Simulation summary

formula & symmetry & case & functional & remark & isotropic ¹⁴N hyperfine coupling a [MHz] & axial ¹⁴N hyperfine coupling b (A∥ = a + 2b) [MHz] & quadrupole coupling eQVzz/h of ¹⁴N [MHz] & field-gradient asymmetry η & net spin on the atom (in its Voronoi cell) [electrons] & net s spin on the atom (in its PAW sphere) [electrons] \\
\hline
β-Si3N4 & P63/m & P on Si's site next to P on Si's site, charge +1, spin 1/2, about C1 symmetry, nucleus: N with 2 P at 1.58 to 2.08 Å and 1 Si at 1.73 Å, 2.08 Å from the atom with the most spin & HSE & this charge is never the stable one & 130 & 8.41 & -2.78 & 0.44 & 0.211 & 0.042 \\